DFT results

Compound, System, Method, Remark, Segregation energy from substitutional solution in bulk molybdenum (negative when the solute is bound) [eV]
palladium at the Σ17 (530)[001] symmetric tilt boundary of bcc Mo, "substituted for the most compressed Mo atom, one solute atom per 0.87 nm² of grain boundary", r2SCAN, this method missed its lab check, -0.79